First-principles data

crystal  space group  functional  RMS atomic displacement (La, a axis, 298 K) [angstrom]  u_rms(La) along b at 298 K [angstrom]  rms thermal displacement of La atoms parallel to c at 298 K [angstrom]  RMS atomic displacement (Mg, a axis, 298 K) [angstrom]  u_rms(Mg) along b at 298 K [angstrom]  rms thermal displacement of Mg atoms parallel to c at 298 K [angstrom]
LaMg2VN4  #31  r²SCAN  0.083  0.096  0.086  0.084  0.082  0.088